First-principles data

Ti₃Pd₁₂Zn in #123; r²SCAN; bulk resistivity times mean free path along the axis where the product is largest 33.0 ×10⁻¹⁶ Ω m²